{"compound": "HgGa4P4Se", "space_group": "R3m", "system": "Cu substituting for Hg (CuHg)", "method": "the study of a defect (r2SCAN, against HSE06's band edges)", "formation energy of the defect with the Fermi level at mid-gap, under growth conditions that favour it [eV]": 0.43}
{"compound": "ZnFe2O4", "space_group": "Imma", "method": "r2SCAN+U", "net spin moment [μB per atom]": 0.00}